First-principles data

We ran SOGGA on a thin (101̄0)-oriented layer of SnAgY (about 8 Å thick, with Zn for the outermost Ag) and found that its work function is 4.52 eV.